Computed values

Crystal  Case  Method  Nearest-neighbour Ta–N distance, charge state -2 [Å]
aluminum nitride (AlN)  Ta in an interstitial position (Taᵢ)  DD-RSH-CAM  2.04